{"compound": "In2ScGaO6", "space_group": "R3", "system": "-2.4% uniaxial strain along [11-20]", "method": "optB88-vdW", "theoretical band gap [eV]": 2.22}
{"compound": "MoSnS4", "space_group": "Cmmm", "system": "at 3 GPa", "method": "LAK", "theoretical band gap [eV]": 0.00}